optB88-vdW gives a $\mathrm{v_{Sn}}$[0] center in ordered Ge$_{0.5}$SiSn$_{0.5}$C (space group #156) (periodic cell with 24 atoms) a density of states within about 0.4 eV of the Fermi level of 0.245 states/eV per atom.
GGA-PBEsol predicts that LiMg3 (space group Fm-3m) has a density of states within about 0.4 eV of the Fermi level of 0.328 states/eV per atom, a shear modulus (Hill average) of 18.35 GPa, a Young's modulus (Hill average) of 46.26 GPa, an energy of mixing from Li and Mg in the Im-3m structure of -53.80 meV/atom and a Poisson's ratio (Hill average) of 0.261.
GGA-PBE gives L12 NiPd$_3$ a density of states within about 0.4 eV of the Fermi level of 1.504 states/eV per atom, a spin polarisation near the Fermi level of -43.42 % and a largest spin moment on one atom of 0.825 μB.
GGA-PBE predicts that a $\mathrm{Se_{N}}$ center in Ta$_2$N (space group #164) (1 in every 9 substituted) has a density of states within about 0.4 eV of the Fermi level of 0.447 states/eV per atom.
WC gives W substituting for Na in NaFeAs (space group P4/nmm) (1 in 8) a density of states within about 0.4 eV of the Fermi level of 0.732 states/eV per atom, a net spin moment of the cell of 0.000 μB and a largest spin moment on one atom of 2.159 μB.
r²SCAN gives a $\mathrm{W_{Ta}}$ center (next to 3 Ag, 3 Cu and 6 Ta) in Ta$_2$AgCu$_3$ (space group #156) (12.5% W doping) a density of states within about 0.4 eV of the Fermi level of 0.540 states/eV per atom.
AM05 predicts that Ba$_4$Sn$_2$TiRuO$_{12}$ (space group #139) (remark: doubtful) has a density of states within about 0.4 eV of the Fermi level of 0.189 states/eV per atom and a spin polarisation near the Fermi level of -70.61 %.
GGA-PBE predicts that ordered Hf$_{0.25}$Zr$_{0.75}$GeSi (space group #21) has a density of states within about 0.4 eV of the Fermi level of 0.326 states/eV per atom.
revPBE predicts that WTi$_3$O$_8$ (space group #21) (remark: doubtful) has a density of states within about 0.4 eV of the Fermi level of 0.496 states/eV per atom and a spin polarisation near the Fermi level of 41.89 %.
AM05 gives TaWN$_2$ (space group #25) a density of states within about 0.4 eV of the Fermi level of 0.378 states/eV per atom.
LDA predicts that a $\mathrm{Zn_{Al}}$ center in B2 AlNi (1 in every 16 substituted) has a density of states within about 0.4 eV of the Fermi level of 0.453 states/eV per atom.
r2SCAN+SOC predicts that a $\mathrm{v_{Nb}}$[0] center in Nb$_2$CN (space group #166) (periodic cell with 28 atoms) has a density of states within about 0.4 eV of the Fermi level of 0.314 states/eV per atom.
GGA-PBEsol gives NiAl$_3$ (space group #65) a density of states within about 0.4 eV of the Fermi level of 0.417 states/eV per atom.
r²SCAN gives Pd$_3$Pt$_2$NiSi$_2$Ge (space group #6) a density of states within about 0.4 eV of the Fermi level of 0.236 states/eV per atom and an energy of mixing from Pd3Pt2NiGe3 and Pd3Pt2NiSi3 in the Pm structure of -13.20 meV/atom.
LDA predicts that a neutral W vacancy in tetragonal WSi2 (space group I4/mmm) (27-atom cell) has a density of states within about 0.4 eV of the Fermi level of 0.159 states/eV per atom.
r²SCAN gives a $\mathrm{Mo_{W}}$ center in NbWCN (space group #51) (25% Mo doping) a density of states within about 0.4 eV of the Fermi level of 0.232 states/eV per atom.